Valence-band holes in Cs<sub>3</sub>As<sub>5</sub>O<sub>9</sub> (P31m) was studied in r2SCAN + SOC, where its Seebeck coefficient at 300 K and a carrier concentration of 1e+18 cm⁻³ equals 715 μV K⁻¹, its Seebeck coefficient at 300 K and a carrier concentration of 1e+19 cm⁻³ equals 516 μV K⁻¹, its Seebeck coefficient at 300 K and a carrier concentration of 1e+20 cm⁻³ equals 319 μV K⁻¹ and its Seebeck coefficient at 300 K and a carrier concentration of 1e+21 cm⁻³ equals 130 μV K⁻¹.